Simulation summary

We ran mBJ on Pb3InS3I in P3m1 and found that its computed TB-mBJ direct–fundamental bandgap difference ΔEg is 0.13 eV.

We ran mBJ on GaNbO4 in P2/c and found that its computed TB-mBJ direct–fundamental bandgap difference ΔEg is 0.05 eV.

When Cs6PtO2 in P-31m is calculated with mBJ, the computed TB-mBJ direct–fundamental bandgap difference ΔEg is 0.02 eV.

We ran mBJ on Mg2TaN3 in C2/m and found that its computed TB-mBJ direct–fundamental bandgap difference ΔEg is 0.29 eV.

When TlIn3I2Br2 in P21/m is calculated with mBJ, the computed TB-mBJ direct–fundamental bandgap difference ΔEg is 0.16 eV.

We ran mBJ on Sr2AsCl in R-3m and found that its computed TB-mBJ direct–fundamental bandgap difference ΔEg is 0.16 eV.

When HBO2 in Cc is calculated with mBJ, the computed TB-mBJ direct–fundamental bandgap difference ΔEg is 0.35 eV.

We ran mBJ on LiScIrAs in F-43m and found that its computed TB-mBJ direct–fundamental bandgap difference ΔEg is 0.09 eV.

We ran mBJ on LiYPdSn in F-43m and found that its computed TB-mBJ direct–fundamental bandgap difference ΔEg is 0.55 eV.

When PbPtO3 in Cmcm is calculated with mBJ, the computed TB-mBJ direct–fundamental bandgap difference ΔEg is 0.29 eV.

When Ga7As5Se2I2 in Imm2 is calculated with mBJ, the computed TB-mBJ direct–fundamental bandgap difference ΔEg is 0.00 eV.